Cs2CuBrCl6 in No. 139 by r2SCAN => mean electron effective mass 0.41 m_e
Ga4N2PSb in No. 8 by MS0 => theoretical band gap 0.00 eV
Cu2B2S3Se in No. 1 by HSE06 => theoretical band gap 2.56 eV
AgIn in Pm-3m by LDA => density of states within about 0.2 eV of the Fermi level 0.385 states/eV per atom, mean Fermi velocity 11.49 10⁵ m/s
Ti2CoAl in I4/mmm by EAM (force field) (remark: doubtful: it relaxed to a cell whose proportions differ from the given one's by over 8%) => bulk modulus 113 GPa
Ta7Ru in No. 229 by PET-OMat-S (machine-learned potential) => bulk modulus 202 GPa
Rb3CrTe4 in No. 217 by PBEsol => volume 39.4 Å³/atom
BaBi2PdO5 in No. 127 by SevenNet-0 (machine-learned potential) => formation energy -1.41 eV/atom
NbWSe4 in No. 6 by LDA (remark: doubtful: it includes the strain energy of another functional's geometry) => formation energy -0.74 eV/atom
Ba2MnB2O6 in C2/m, spins ferromagnetic by MS1 => volume 13.2 Å³/atom
Ti3MoSi4 in Pmmm by PET-MAD-S 1.6 (machine-learned potential) => formation energy -0.41 eV/atom
SbBSe in No. 166, +4.5% biaxial strain parallel to (0001), zero out-of-plane strain by r2SCAN+rVV10 => density of states within about 0.2 eV of the Fermi level 0.141 states/eV per atom, energy relative to the unstrained cell 39.91 meV/atom, mean in-plane stress, positive in tension 6.703 GPa
C4H16Cl6N2Pt in No. 71 by r2SCAN+D3(BJ) (remark: doubtful) => mean electron effective mass 1.71 m_e
NaNbO3 in Pm-3m, at 2 GPa by v2-sregTM (remark: doubtful) => mean electron effective mass 0.40 m_e
MgSc2GeN4 in No. 121 by r2SCAN => volume 13.2 Å³/atom
Au2CdGeS3Se in No. 8 by PBEsol+D3(BJ) => hole mass (harmonic mean over directions) 0.398 m_e
BiTiO3 in No. 167 by PET-OMat-S (machine-learned potential) (remark: without LO-TO splitting) => highest zone-center phonon frequency 573 cm-1
Sr2IrGe in No. 160 by HSE06 => lowest optical phonon at the zone centre (negative if imaginary) 78.05 cm⁻¹
Sc2Cu2S5 in No. 84 by PET-OMat-S (machine-learned potential) => lowest optical phonon at the zone centre (negative if imaginary) -60.38 cm⁻¹
ScZr2Au3Al3 in No. 38, in the ScZr2Cu3Al3 lattice by MVS => theoretical band gap 0.00 eV
AlNi2Cu5 in No. 12 by MACE-MPA-0 (machine-learned potential) => volume 11.8 Å³/atom
La2Hf2SiO9 in C2/m by GW (G0W0 from r2SCAN) => theoretical band gap 6.67 eV
orthorhombic zinc germanium nitride in No. 33, uniaxial ε_[001] = +2%, ε⊥ = 0 by r2SCAN => theoretical band gap 2.07 eV; vs experiment: unstrained ZnGeN2 (orthorhombic, Pna21): band gap = 3.3 eV (direct)
ZnPbTi4N2 in No. 187, (0001) biaxial strain, ε = +1.6% by r2SCAN => strain normal to the (0001) plane -1.078 %